First-principles data

[r²SCAN+U] Sr7Cu16HgO24 (Pmm2): max. atomic moment = 0.59 μ_B, magnetic polarization J = 0.00 T, FM stabilisation energy against the most favourable competing order = -158 meV per magnetic atom
[r²SCAN+rVV10] Pm2Cd3F12 (P-3): crystal density = 6.59 g/cm3, formation energy with respect to competing phases = 14 meV atom⁻¹
[HSE06 hybrid DFT] AsO2 (Pnma): calculated bandgap energy = 5.53 eV
[the study of a defect (r²SCAN+rVV10, against HSE06's band edges)] CH4S6 (R3), P on S's site: E_f(defect) at EF = (EV + EC)/2 for the most favorable chemical potentials = 1.45 eV
[HSE06 hybrid DFT] NaBa3CaB3N6 (R-3m): total magnetic moment per atom = 0.00 μB per atom
[DFT (PBEsol)] Sc4Mo12N21 (Cm): crystal density = 7.19 g/cm3, formation energy with respect to competing phases = -43 meV atom⁻¹, density of states at the Fermi level = 0.09 per eV per atom
[r²SCAN+rVV10] Sr2NiIr (R3m): heat of formation = -0.17 eV atom⁻¹
[r²SCAN+rVV10] RaNbO3 (11-22) surface (P6_3/mmc): work function Φ = 2.74 eV